{"formula": "c-BN", "case": "Vac_N-Hᵢ associate, charge +1, spin 1/2, about C3v symmetry, nucleus: B with 4 N at 1.55 to 1.59 Å, 4.3 Å from the atom with the most spin, mean of 3 alike", "xc": "PBEsol on HSE06 geometries", "a_iso(¹¹B) [MHz]": 6.50, "A_dip(¹¹B) (A∥ = A_iso + 2A_dip) [MHz]": 0.90, "C_Q(¹¹B) [MHz]": 0.47, "spin density integrated over the atom's Voronoi cell [electrons]": 0.009}